DFT results

Formula & Space group & Theory & Remark & Formation energy referenced to the I-4 phases of HfZrGe2O8 and HfZrSi2O8 [meV/atom] \\
\hline
HfZrSiGeO8 & I-4, no. 82 & DFT-LDA & doubtful: it includes the strain energy of another functional's geometry & 5.779 \\